Computed values

Formula  Symmetry  Theory  Remark  Net magnetic moment [μB/atom]
TlErTe₂  R3̄m, No. 166  r²SCAN+rVV10  4f moments left out  0.0
BaFe7Sc15InS32  Cm  r2SCAN meta-GGA  -  0.1
CuRe₈Te₈Se₈Cl₃₁  P1, No. 1  HSE06+D3  -  0.0
RuRhB₂  P6̄m2, No. 187  r2SCAN meta-GGA  -  0.0
Ag₃Po₂  Pmma, No. 51  r2SCAN meta-GGA  -  0.0
LuFeCo  Imma, No. 74  r2SCAN meta-GGA  -  1.1
ScTi4C5  I4/m  r2SCAN meta-GGA  -  0.0
Re₂FeNi₁₂Rh₈B₆  Fm3̄m, No. 225  r2SCAN meta-GGA  -  0.3
Cs₂PdI₂Cl₄  I4/mmm, No. 139  HSEsol  -  0.0
Hf₃Co₂CuInSb₂  Imm2, No. 44  r2SCAN meta-GGA  -  0.0
In₈Ga₆O₂₁  P6₃/m, No. 176  r2SCAN meta-GGA  -  0.0
Cu₂MoTe₄  I4̄2m, No. 121  r2SCAN meta-GGA  -  0.0
Zr₃Bi₂P₂  R3̄m, No. 166  r²SCAN+D4  -  0.0
ordered Hf₀.₅Zr₀.₅IrSb  P4̄m2, No. 115  r2SCAN meta-GGA  -  0.0
CdGaAlSnAs4  I-4  HSE06 hybrid DFT  -  0.0
KCuS  Pnma, No. 62  r2SCAN meta-GGA  -  0.0
Zr₁₉N₂₀  P2₁/m, No. 11  r2SCAN meta-GGA  -  0.0
HfNH  Pnma, No. 62  optB86b-vdW  -  0.0
Sr3Mn2TiO9  P-3m1  r2SCAN meta-GGA  -  0.0
CsPt₄Si₄  I4/m, No. 87  r2SCAN meta-GGA  -  0.0
Sc₃C₂Cl  P6₃/mmc, No. 194  r2SCAN meta-GGA  -  0.0
Sc6Nb3C8  P-31m  DFT-LDA  -  0.0
Cr₃Mn₁₀Si₅  I4mm, No. 107  r2SCAN meta-GGA  -  0.2
Ti₃Pt₂Au₂C₂  R3̄m, No. 166  r2SCAN meta-GGA  -  0.0
dolomite-type BaSn(BO₃)₂  -  r2SCAN meta-GGA  -  0.0
B3 AlAs  -  r²SCANh  -  0.0
KScTe₂  Fd3̄m, No. 227  r²SCAN+rVV10  -  0.0
Pt₂₁As₈  Fm3̄m, No. 225  r²SCAN+rVV10  -  0.0
1T-NbTe2  P-3m1  rev-vdW-DF2  -  0.0
CaAg₂Te₂  P3̄m1, No. 164  HSEsol  -  0.0
LiAgInAlO₄  P2₁/m, No. 11  r2SCAN meta-GGA  -  0.0
Mg₂Cu₃Ga  P4₁32, No. 213  r2SCAN meta-GGA  -  0.0